Simulation summary

crystal, symmetry, case, expt., functional, remark, result
Hf3TiSe6Te2, P2/m, "Sb substituting for Se (next to 3 Hf), 1 in 24", -, r²SCAN+D3(BJ), -, cell length a 6.472 Å; lattice parameter b 3.753 Å; length of lattice vector c 12.74 Å; avg. dopant–NN distance (3 neighbors) 2.882 Å; relative change in volume per atom 0.001 %
MgZnO2, "Pmc21, no. 26", -, -, r²SCAN, -, cell length a 3.260 Å; lattice parameter b 11.25 Å; length of lattice vector c 5.152 Å
Rb2NaCrCl6, Fm-3m, "Ti substituting for Cr, 1 in 4", -, GGA-PBEsol, -, cell length a 10.09 Å; avg. dopant–NN distance (6 neighbors) 2.379 Å; relative change in volume per atom 1.061 %
Y2HfIr3, "P4/mmm, no. 123", "Ag_Ir center (12-fold site), 1-in-27 replacement", -, r²SCAN, -, cell length a 3.266 Å; length of lattice vector c 10.79 Å; avg. dopant–NN distance (12 neighbors) 3.077 Å; relative change in volume per atom 0.480 %
Lu3Au3Sb4, I-43d, -, a = 9.723 Å (Au3Y3Sb4 type), HSE, -, cell length a 9.795 Å
epsilon-Ti2N, -, "substitutional K impurity at the Ti site, sublattice concentration 1/16", -, r²SCAN, -, cell length a 5.013 Å; length of lattice vector c 3.058 Å; avg. dopant–NN distance (3 neighbors) 2.387 Å; relative change in volume per atom 4.299 %
cubic BaSnO3, "Pm-3m, no. 221", "B_Sn center, 1-in-8 replacement", -, r²SCAN, -, cell length a 4.133 Å; avg. dopant–NN distance (6 neighbors) 2.188 Å; relative change in volume per atom 0.097 %
Mg2Ga, "P31c, no. 159", "Ge_Ga center (9-fold site), 1-in-18 replacement", -, GGA-PBEsol, "doubtful: the cells may differ in a second way, such as a distortion that only some of them made, so their differences needn't come from the stated change", cell length a 7.778 Å; length of lattice vector c 6.747 Å